First-principles data

DFT-r2SCAN predicts that an O atom (bonded to 1 In and 2 Ga; 3.62 Å from the defect) at an O vacancy holding one H (charge +1; as H on metal; the missing O was bonded to 2 In, 1 Ga and 1 Zn; nearest metals In at 2.1 Å, In at 2.2 Å, Ga at 2.2 Å, Zn at 2.6 Å and Zn at 3.6 Å) in amorphous phase of In-Ga-Zn-O with 1:3:2 cation stoichiometry (remark: not checked against measurements; a learned potential made the glass; without the cell's charged background, about 0.2 eV higher per unit of positive charge; with the core hole its sign may differ) has a ΔE_B(O 1s, initial state) with respect to the pristine-film O average of 0.62 eV and an initial-state oxygen 1s core-electron binding energy minus that of the same atom without the defect of 0.00 eV.
DFT-r2SCAN gives an O atom (bonded to 2 In and 2 Zn; 2.57 Å from the defect) at an O vacancy holding one H (charge -1; as H on metal; the missing O was bonded to 2 In, 1 Ga and 1 Zn; nearest metals Zn at 1.8 Å, In at 1.8 Å, Ga at 1.9 Å, In at 2.7 Å and Ga at 3.3 Å) in amorphous InGaZnO4 (cooled at 270 K/ps) (remark: not checked against measurements; a learned potential made the glass; it may ionize in a larger cell; metals trap two of the electrons, and in HSE06 such forms are almost never as stable as charge +1; includes a lasting rearrangement of the glass; without the cell's charged background, about 0.2 eV higher per unit of positive charge; with the core hole its sign may differ) a ΔE_B(O 1s, initial state) with respect to the pristine-film O average of -0.31 eV and an initial-state oxygen 1s core-electron binding energy minus that of the same atom without the defect of 0.27 eV.
DFT-r2SCAN gives an O atom (bonded to 2 In and 2 Zn; 3.07 Å from the defect) at an O vacancy (charge 0; the missing O was bonded to 2 In and 1 Zn; nearest metals Zn at 1.7 Å, In at 1.7 Å, In at 2.1 Å, In at 3.2 Å and In at 3.4 Å) in amorphous indium zinc oxide with an atomic In:Zn ratio of 1:1 (remark: not checked against measurements; a learned potential made the glass; with the core hole its sign may differ) a ΔE_B(O 1s, initial state) with respect to the pristine-film O average of 0.39 eV and an initial-state oxygen 1s core-electron binding energy minus that of the same atom without the defect of 0.16 eV.
DFT-r2SCAN predicts that an O atom (bonded to 2 In and 1 Ga; 3.21 Å from the defect) at an O vacancy holding one H (charge +1; as H on metal; the missing O was bonded to 3 In; nearest metals In at 2.0 Å, In at 2.2 Å, In at 2.5 Å, Ga at 3.4 Å and In at 3.4 Å) in amorphous indium gallium oxide with an atomic In:Ga ratio of 1:1 (remark: not checked against measurements; a learned potential made the glass; without the cell's charged background, about 0.2 eV higher per unit of positive charge; with the core hole its sign may differ) has a ΔE_B(O 1s, initial state) with respect to the pristine-film O average of 0.06 eV and an initial-state oxygen 1s core-electron binding energy minus that of the same atom without the defect of 0.06 eV.
DFT-r2SCAN gives an O atom (bonded to 2 In, 1 Ga and 1 Zn; 3.56 Å from the defect) at interstitial H (charge -1; as a hydroxyl; nearest metals Zn at 2.5 Å, In at 2.7 Å, Ga at 2.7 Å, Ga at 2.9 Å and Ga at 3.0 Å) in amorphous In-Ga-Zn oxide (In:Ga:Zn = 2:1:2) (remark: not checked against measurements; a learned potential made the glass; it may ionize in a larger cell; metals trap two of the electrons, and in HSE06 such forms are almost never as stable as charge +1; includes a lasting rearrangement of the glass; without the cell's charged background, about 0.2 eV higher per unit of positive charge; with the core hole its sign may differ) a ΔE_B(O 1s, initial state) with respect to the pristine-film O average of 0.26 eV and an initial-state oxygen 1s core-electron binding energy minus that of the same atom without the defect of 0.46 eV.
DFT-r2SCAN gives an O atom (bonded to 4 Zn; 3.02 Å from the defect) at an O vacancy (charge +2; the missing O was bonded to 4 Zn; nearest metals Zn at 2.4 Å, Zn at 2.5 Å, Zn at 2.5 Å, Zn at 2.6 Å and Zn at 2.8 Å) in amorphous In-Zn oxide (In:Zn = 1:3) (remark: not checked against measurements; a learned potential made the glass; without the cell's charged background, about 0.2 eV higher per unit of positive charge; with the core hole its sign may differ) a ΔE_B(O 1s, initial state) with respect to the pristine-film O average of 0.22 eV and an initial-state oxygen 1s core-electron binding energy minus that of the same atom without the defect of 0.45 eV.
DFT-r2SCAN gives an O atom (bonded to 1 In, 1 Ga and 2 Zn; 3.36 Å from the defect) at an O vacancy holding two H (charge 0; as two H on metals; the missing O was bonded to 1 In and 2 Zn; nearest metals Zn at 2.2 Å, In at 2.2 Å, Zn at 2.4 Å, In at 2.9 Å and Zn at 3.2 Å) in amorphous In-Ga-Zn oxide (In:Ga:Zn = 2:1:3) (remark: not checked against measurements; a learned potential made the glass; with the core hole its sign may differ) a ΔE_B(O 1s, initial state) with respect to the pristine-film O average of 0.12 eV and an initial-state oxygen 1s core-electron binding energy minus that of the same atom without the defect of 0.01 eV.
DFT-r2SCAN predicts that an O atom (bonded to 1 In, 1 Ga and 1 Zn; 2.56 Å from the defect) at an O vacancy holding two H (charge 0; as two H on metals; the missing O was bonded to 1 In and 3 Zn; nearest metals Zn at 1.9 Å, Zn at 2.1 Å, Zn at 2.3 Å, In at 2.6 Å and Zn at 3.1 Å) in amorphous phase of In-Ga-Zn-O with 1:1:4 cation stoichiometry (remark: not checked against measurements; a learned potential made the glass; with the core hole its sign may differ) has a ΔE_B(O 1s, initial state) with respect to the pristine-film O average of 0.17 eV and an initial-state oxygen 1s core-electron binding energy minus that of the same atom without the defect of 0.20 eV.
DFT-r2SCAN gives an O atom (bonded to 2 In and 1 Ga; 3.26 Å from the defect) at an O vacancy holding one H (charge +1; as H on metal; the missing O was bonded to 2 In and 1 Ga; nearest metals Ga at 1.9 Å, In at 2.0 Å, In at 2.1 Å, Ga at 3.4 Å and In at 3.6 Å) in amorphous indium gallium oxide with an atomic In:Ga ratio of 2:1 (remark: not checked against measurements; a learned potential made the glass; without the cell's charged background, about 0.2 eV higher per unit of positive charge; with the core hole its sign may differ) a ΔE_B(O 1s, initial state) with respect to the pristine-film O average of 0.14 eV and an initial-state oxygen 1s core-electron binding energy minus that of the same atom without the defect of 0.07 eV.
DFT-r2SCAN predicts that an O atom (bonded to 2 Ga and 1 Zn; 3.06 Å from the defect) at an O vacancy (charge +2; the missing O was bonded to 2 In and 1 Ga; nearest metals In at 2.4 Å, Ga at 2.6 Å, Ga at 2.8 Å, In at 3.0 Å and Ga at 3.2 Å) in amorphous In-Ga-Zn oxide (In:Ga:Zn = 1:2:1) (remark: not checked against measurements; a learned potential made the glass; without the cell's charged background, about 0.2 eV higher per unit of positive charge; with the core hole its sign may differ) has a ΔE_B(O 1s, initial state) with respect to the pristine-film O average of 0.51 eV and an initial-state oxygen 1s core-electron binding energy minus that of the same atom without the defect of 0.20 eV.
DFT-r2SCAN predicts that an O atom (bonded to 3 In and 1 Ga; 3.47 Å from the defect) at an O vacancy holding two H (charge +2; as one H on metal and a hydroxyl; the missing O was bonded to 1 In and 2 Ga; nearest metals In at 1.8 Å, Ga at 1.8 Å, Ga at 2.7 Å, Ga at 2.9 Å and Ga at 3.5 Å) in amorphous indium gallium oxide with an atomic In:Ga ratio of 3:1 (remark: not checked against measurements; a learned potential made the glass; without the cell's charged background, about 0.2 eV higher per unit of positive charge; with the core hole its sign may differ) has a ΔE_B(O 1s, initial state) with respect to the pristine-film O average of 0.45 eV and an initial-state oxygen 1s core-electron binding energy minus that of the same atom without the defect of 0.14 eV.
DFT-r2SCAN predicts that an O atom (bonded to 2 In and 1 Ga; 3.29 Å from the defect) at interstitial H (charge -1; as a hydroxyl; nearest metals Zn at 2.4 Å, Zn at 2.4 Å, Ga at 2.5 Å, Zn at 2.6 Å and Ga at 2.8 Å) in amorphous In-Ga-Zn oxide (In:Ga:Zn = 4:2:3) (remark: not checked against measurements; a learned potential made the glass; it may ionize in a larger cell; metals trap two of the electrons, and in HSE06 such forms are almost never as stable as charge +1; without the cell's charged background, about 0.2 eV higher per unit of positive charge; with the core hole its sign may differ) has a ΔE_B(O 1s, initial state) with respect to the pristine-film O average of 0.24 eV and an initial-state oxygen 1s core-electron binding energy minus that of the same atom without the defect of 0.12 eV.
DFT-r2SCAN predicts that an O atom (bonded to 2 In and 1 Ga; 3.94 Å from the defect) at an O vacancy holding one H (charge -1; as H on metal; the missing O was bonded to 2 In and 2 Zn; nearest metals Zn at 1.8 Å, In at 2.0 Å, Zn at 2.3 Å, In at 2.7 Å and In at 3.7 Å) in amorphous In-Ga-Zn oxide (In:Ga:Zn = 5:1:6) (remark: not checked against measurements; a learned potential made the glass; it may ionize in a larger cell; metals trap two of the electrons, and in HSE06 such forms are almost never as stable as charge +1; without the cell's charged background, about 0.2 eV higher per unit of positive charge; with the core hole its sign may differ) has a ΔE_B(O 1s, initial state) with respect to the pristine-film O average of -0.38 eV and an initial-state oxygen 1s core-electron binding energy minus that of the same atom without the defect of -0.15 eV.
DFT-r2SCAN predicts that an O atom (bonded to 2 In and 1 Ga; 3.28 Å from the defect) at an O vacancy (charge 0; the missing O was bonded to 3 In; nearest metals In at 1.8 Å, In at 1.8 Å, In at 3.0 Å, In at 3.2 Å and In at 3.5 Å) in amorphous In-Ga-Zn oxide (In:Ga:Zn = 10:1:1) (remark: not checked against measurements; a learned potential made the glass; with the core hole its sign may differ) has a ΔE_B(O 1s, initial state) with respect to the pristine-film O average of -0.30 eV and an initial-state oxygen 1s core-electron binding energy minus that of the same atom without the defect of -0.02 eV.
DFT-r2SCAN gives an O atom (bonded to 3 In and 1 Zn; 3.09 Å from the defect) at an O vacancy (charge +2; the missing O was bonded to 3 In and 1 Zn; nearest metals In at 2.4 Å, In at 2.6 Å, Zn at 2.6 Å, In at 2.7 Å and In at 3.3 Å) in amorphous phase of In-Ga-Zn-O with 4:1:1 cation stoichiometry (remark: not checked against measurements; a learned potential made the glass; without the cell's charged background, about 0.2 eV higher per unit of positive charge; with the core hole its sign may differ) a ΔE_B(O 1s, initial state) with respect to the pristine-film O average of 0.32 eV and an initial-state oxygen 1s core-electron binding energy minus that of the same atom without the defect of 0.49 eV.
DFT-r2SCAN predicts that an O atom (bonded to 1 In and 2 Ga; 2.75 Å from the defect) at interstitial H (charge -1; as a hydroxyl; nearest metals Ga at 2.5 Å, Ga at 2.6 Å, Ga at 2.6 Å, In at 2.9 Å and In at 2.9 Å) in amorphous phase of In-Ga-Zn-O with 2:3:1 cation stoichiometry (remark: not checked against measurements; a learned potential made the glass; it may ionize in a larger cell; metals trap two of the electrons, and in HSE06 such forms are almost never as stable as charge +1; without the cell's charged background, about 0.2 eV higher per unit of positive charge; with the core hole its sign may differ) has a ΔE_B(O 1s, initial state) with respect to the pristine-film O average of 0.20 eV and an initial-state oxygen 1s core-electron binding energy minus that of the same atom without the defect of 0.03 eV.